When the gas-phase dissociative electron attachment e⁻ + GeHMe → GeMe⁻ + H is calculated with CCSD(T)//ωB97X-D3(BJ) (remark: not checked against measurements), the thermochemical onset at 0 K is 2.09 eV.
We ran PBEsol on r2SCAN+rVV10 geometries on anatase TiO2:In,Li (2 In replacing Ti, 2 interstitial Li, 8-formula-unit cell) (lowest arrangement found, stress-free, space group P1, the ideal anatase cell's axes a ≤ b) (remark: not checked against measurements) and found that its mean Z*aa(O) is -2.75 e, its mean Born charge of oxygen in the b direction is -2.65 e, its avg. O Born effective charge (BEC, cc component) is -2.51 e, its mean Z*aa(Li) is 0.95 e, its mean Born charge of lithium in the b direction is 0.97 e and its avg. Li Born effective charge (BEC, cc component) is 0.95 e.
We ran transition-state theory on rev-vdW-DF2//r2SCAN+rVV10 on the reaction HfCl4 → HfCl3* + Cl* at a full inhibitor layer of 3-hexyne (bound by hexyne → C6H9* + ½ H2; 3.0 per nm²), less one molecule per cell, on bare Pt(111) surface (1.67 nm² cell, gas at 10 Pa) (remark: not checked against measurements; the product can fall back, so it assumes a further step that takes 1 s; with estimated vibrations) and found that its log10 of the net rate per site in s⁻¹ at 150 °C, ignoring competing reactions is -4.7, its log10 of the net rate per site in s⁻¹ at 250 °C, ignoring competing reactions is -6.1 and its log10 of the net rate per site in s⁻¹ at 350 °C, ignoring competing reactions is -7.1.
When the v_O-v_O associate in monoclinic hafnium(IV) oxide (charge 0, on the O site with 4 Hf at 2.14 to 2.25 Å, atom: Hf with 5 O at 2.04 to 2.21 Å, 2.2 Å from the defect) is calculated with HSE06 ΔSCF on r2SCAN geometries (remark: such values missed their lab check, which had only other elements; the frozen core may make Hf's shifts 10 to 20% too large), the ΔBE(Hf 4f) vs. defect-free bulk is -1.03 eV.
We ran rev-vdW-DF2//r2SCAN+rVV10 on the etch step (*O)2Si(CH3)2 + HF(g) + NH3(g) → (*O)2SiF(CH3) + CH4(g) + NH3(g) (HF replacing CH3, with NH3 as the proton's relay) on amorphous SiO2 with 4.1 Si-CH3 per nm² (at the Si that starts bonded to O at 1.64, O at 1.65, C at 1.84 and C at 1.85 Å, whose 1.84 Å bond breaks, 1.45 nm² cell) (remark: not checked against measurements; a better way to the gas may need less; may include the release of crowding strain; one patch of a glass that a learned potential made; one site of one small amorphous model) and found that its energy required to desorb both gaseous products is 0.39 eV.
We ran RPBE + harmonic transition-state theory on rescaled r2SCAN geometries and vibrations on H migration by the interstitial mechanism in Ti2AlC (P63/mmc) (no tunneling, in the fastest direction, within the (001) plane, under 1 bar of H2, as if the solution stayed dilute and no compound formed) (remark: not checked against measurements) and found that its log10 P (permeability in atoms/m/s, T = 100 °C) is 15.3, its log10 P (permeability in atoms/m/s, T = 400 °C) is 16.9 and its log10 P (permeability in atoms/m/s, T = 800 °C) is 17.7.
When gaseous BH3(PMe3)⁺ (doublet, cation of: trihydrido(trimethylphosphine)boron) is calculated with ωB97X-D3(BJ), the max. Hirshfeld spin on one terminal H atom at the central B is 0.18 and the trimethylphosphine ligand spin population (Hirshfeld analysis) is 0.11.
When Gd-doped polar orthorhombic ZrO2 (Pca2₁) with Gd on 6.25% of cation sites and charge-compensating vacancies on 1.56% of O sites ((001) film at -1% biaxial strain, one quasi-random Zr30Gd2O63 cell) is calculated with r2SCAN+rVV10, the volume/cation is 33.94 Å³, the mean anion polar displacement (fluorite reference) is 0.264 Å and the mean in-plane stress (tensile positive) is -4.5 GPa.
We ran harmonic transition-state theory on r2SCAN+rVV10//rev-vdW-DF2 on CH2CO* dissociation to CH2C* + O* at the (110) surface of molybdenum (remark: the same calculation in rev-vdW-DF2 missed its lab check on barriers) and found that its log10(k1/s⁻¹), forward step, T = 200 °C is 8.9, its log10(k1/s⁻¹), forward step, T = 300 °C is 9.7, its log10(k1/s⁻¹), forward step, T = 400 °C is 10.2, its log10 of the reverse rate coefficient in s⁻¹ per surface site at 300 °C, for unit coverages of the reacting species is -6.2 and its log10 γ at 300 °C, γ = reaction probability per gas-surface collision is 0.0.
We ran r2SCAN on an O atom (bonded to 2 In and 1 Zn; 2.41 Å from the defect) at an O vacancy holding two H (charge +2; as one H on metal and a hydroxyl; the missing O was bonded to 2 In and 1 Ga; nearest metals Ga at 1.7 Å, In at 2.0 Å, In at 2.3 Å, In at 3.6 Å and Zn at 4.6 Å) in low-density a-InGaZnO4 (ρ = 4.75 g/cm³) (remark: such values missed their lab check; a learned potential made the glass) and found that its ¹⁷O quadrupolar coupling constant C_Q is 6.87 MHz and its electric field gradient asymmetry parameter is 0.19.
When one Cl atom replacing one O atom in amorphous In-Zn oxide (In:Zn atomic ratio 1:1) (mean over sites, Fermi level at the conduction band minimum, against ½Cl2 and ½O2) is calculated with r2SCAN (remark: a learned potential made the glass; not checked against measurements; the sites that gave a value needn't be typical; some sites trap no further electrons; some of its traps are shallow in r2SCAN, and may ionise in a larger cell), the formation energy in charge state -1 is 3.42 eV.
When an isolated system of one neutral nitrogen atom and one neutral aluminum atom (lowest electronic state found, relative to the separate atoms) is calculated with scalar-relativistic Hartree-Fock (remark: not checked against measurements), the potential energy of interaction with the atoms 0.07 Å apart is 11776.8 eV, the potential energy of interaction with the atoms 0.1 Å apart is 6988.4 eV, the potential energy of interaction with the atoms 0.125 Å apart is 4908.4 eV, the potential energy of interaction with the atoms 0.15 Å apart is 3627.9 eV, the potential energy of interaction with the atoms 0.2 Å apart is 2201.3 eV and the potential energy of interaction with the atoms 0.25 Å apart is 1448.1 eV.
When Pd substituting for Al at the (110) antiphase boundary in IrAl intermetallic (Pm-3m, no. 221) (with a shift of 1/2[1-11], after sliding sideways from the ideal structure) is calculated with RPBE on r2SCAN geometries (remark: not checked against measurements; the reference site may not be converged), the E_seg at the site nearest the fault plane, negative for binding is 0.199 eV.
We ran HSE06 at r2SCAN's lattice on a Mg_Si center in beta-trisilicon tetranitride (P63/m, no. 176) (charge -1, Cs symmetry) and found that its mean separation of the defect's magnesium atom from 3 neighbouring nitrogen atoms is 1.926 Å.
We ran rev-vdW-DF2 on AlMe2Cl on the clean (110) surface of niobium (coverage 0.81 per nm², reacted: split into AlCH3 (on Nb), CH3 (on Nb) and Cl (on Nb), 1 Al-C and 1 Al-Cl bonds opened) (remark: the same calculation in r2SCAN+rVV10 missed its lab check; counts from the monomer, though the vapour can be largely dimers; other products may be lower) and found that its energy of reactive adsorption from the gas phase, negative for exothermic adsorption is -3.16 eV.
When one Ti atom on free-standing pristine monolayer 1H-MoS2, at 4% biaxial tension (where it lands) is calculated with r2SCAN+rVV10, the Bader effective charge of Ti, positive for electron loss is 1.32 e, the minimum Ti–S distance is 2.42 Å and the minimum Ti–Mo distance is 2.92 Å.
We ran HSE06-D3//r2SCAN+rVV10 on SiMe3Cl adsorbed on bare wurtzite ZnO(10-10) (coverage 0.75 per nm², intact) (remark: not checked against measurements; at best metastable, as a reacted form is lower in r2SCAN+rVV10) and found that its Ead (negative values indicate attraction to the surface) is -1.00 eV.
When Er-doped wurtzite AlN with Er on 16.7% of cation sites (stress-free, one quasi-random Al40Er8N48 cell) is calculated with r2SCAN+rVV10, the volume/cation is 22.71 Å³, the axial ratio is 1.575 and the mean wurtzite u value is 0.3865.
When atomic Cl adsorbed on Mo/N-terminated β-Mo2N(001) is calculated with r2SCAN+rVV10//rev-vdW-DF2 (remark: the same calculation in rev-vdW-DF2 missed its lab check), the adsorption energy, with more negative values meaning stronger binding is -4.39 eV and the E_form using HCl gas and H2 gas as references is -2.12 eV.
We ran PBEsol + Boltzmann transport with a constant relaxation time on PtHg2 intermetallic (P4/mmm, no. 123) (r2SCAN structure) (remark: the same calculation in r2SCAN missed its lab check on Hall coefficients for a constant mean free path; the lattice has imaginary phonons at 295 K in one or more functionals; the mean Hall coefficient's sign depends on the scattering that is assumed) and found that its ordinary RH (B ∥ a, B → 0, 295 K) is -0.400 ×10⁻¹⁰ m³/C, its weak-field ordinary Hall constant at 295 K for a c-axis field (positive if hole-like) is 0.282 ×10⁻¹⁰ m³/C and its ordinary RH at 295 K (low-field limit, directional average, negative if electron-like) is -0.172 ×10⁻¹⁰ m³/C.
When the gas-phase reaction Al(N(CH3)2)2(CH3O) → Al(N(CH3)2)(CH3N)(CH3O) + CH3 is calculated with a collision-limit estimate on r2SCAN-D4//PBE0-D3(BJ) with Lindemann falloff (remark: not checked against measurements), the lg(k_upper / s⁻¹) at 300 °C, 100 Pa of N2 is -10.0.
When the Al vacancy at the (111) coherent twin boundary in aluminium (Fm-3m, no. 225) is calculated with RPBE on rescaled r2SCAN geometries (VASP) (remark: not checked against measurements), the E_seg at the site nearest the fault plane, negative for binding is 0.054 eV and the minimum segregation energy among sites near the fault, negative if attractive is -0.044 eV.
We ran PBE0-D3(BJ)//ωB97X-D3(BJ) on the gas-phase dissociative ionization e⁻ + Ru(dmbd)(CO) → Ru(dmbd) + CO⁺ + 2 e⁻ (dmbd: 2,3-dimethylbutadiene) (remark: not checked against measurements) and found that its thermochemical onset at 0 K is 16.41 eV.
We ran r2SCAN+rVV10 on the reaction F* + H* → HF(g) (recombinative desorption) at two bonded surface atoms (Si-F and Ge-H) on otherwise H-covered Si(110) (1.25 nm² cell) (remark: this method missed its lab check on barriers) and found that its energy barrier is 2.79 eV, its Ea,rev (from adsorbed products) is 0.16 eV and its overall kinetic barrier (largest E_later − E_earlier over all pairs of states, counting desorption) is 2.89 eV.